{"compound": "Pb2CdZnSe4", "space_group": "Pmmm, #47", "method": "DFT (LDA)", "electronic DOS in a window of about ±0.2 eV centered on the Fermi energy [states/eV per atom]": 0.217}
{"compound": "TiZrPtS6", "space_group": "P3m1, #156", "method": "rev-vdW-DF2", "atomic volume [A^3/atom]": 20.0}
{"compound": "AuPF6", "space_group": "C2/c, #15", "method": "SevenNet-0 (machine-learned potential)", "remark": "doubtful: it relaxed to a cell whose proportions differ from the given one's by over 8%", "atomic volume [A^3/atom]": 17.5}
{"compound": "WCoGe", "space_group": "Pnma, #62", "method": "DFT-PBEsol", "E_f [eV/atom]": -0.08}